First-principles data

We ran DFT-r2SCAN on SiGe₇ (P4̄m2) (under uniaxial strain of -1.5% in the [001] direction) and found that its energy relative to the unstrained cell is 1.787 meV/atom and its uniaxial stress, positive in tension is -1.513 GPa.
When Ni₃AuIn₂ (P6/mmm) (under biaxial strain of -2.4% in the (0001) plane) is calculated with PET-OMat-S (machine-learned potential), the volume is 16.7 Å³ per atom.
When InB₃P₃As (Cm) (under biaxial strain of -0.5% in the (001) plane) is calculated with DFT-r2SCAN, the longest distance from In to its first shell of neighbours is 2.439 Å and the strain normal to the (001) plane is 0.453 %.
We ran WC on V₁₀CuAu (C2/m) and found that its density of states within about 0.4 eV of the Fermi level is 1.095 states/eV per atom.
When V (Im3̄m) (under uniaxial strain of +2.25% in the [111] direction, other dimensions fixed) is calculated with rSCAN, the calculated band gap is 0.00 eV. Experiment gives unstrained V (Im-3m) a band gap of 0 eV (a metal, no gap).
We ran DFT-r2SCAN on AgHg₂GaTe₄ (I4̄2m) (under biaxial strain of -1.5% in the (001) plane) and found that its volume is 32.7 Å³ per atom.
We ran DFT-r2SCAN on CrRu₂Ir₆ (C2/m) and found that its volume is 13.8 Å³ per atom.
When C6H16O4P2 (P-1) (at 8 GPa) is calculated with rVV10, the electron effective mass is 1.02 electron masses.
When Mo4Ru3Al (Pmmm) is calculated with rMS-RPBEl, the density of states within about 0.2 eV of the Fermi level is 1.135 states/eV per atom.
When laitakarite (Bi4Se3) (R-3m) (-2.4% uniaxial strain along [0001]) is calculated with rVV10, the energy relative to the unstrained cell is 1.715 meV/atom and the uniaxial stress, positive in tension is -0.734 GPa.
We ran HISS on C₁₀H₁₈Br₂N₄S₂Sn (P1̄) (under uniaxial strain of +2.4% in the [010] direction, other dimensions fixed) (remark: doubtful: the cells may differ in a second way, such as a distortion that only some of them made, so their differences needn't come from the stated change) and found that its calculated smallest direct gap is 5.002 eV and its hole mass (harmonic mean over directions) is 2.906 m_e.
When LuHfTi₂N₄ (P2/m) is calculated with WC, the density of states within about 0.2 eV of the Fermi level is 0.380 states/eV per atom.